Simulation summary

compound; system; theory; remark; C_Q(⁴⁷Ti) [MHz]; quadrupole asymmetry parameter
anatase (TiO2); iron replacing titanium (FeTi), charge -2, spin 2, about D2d symmetry, nucleus: Ti with 6 O at 1.83 to 2.00 Å, 3.75 Å from the atom with the most spin, mean of 4 alike; HSE06; not checked against measurements; -25.1; 0.34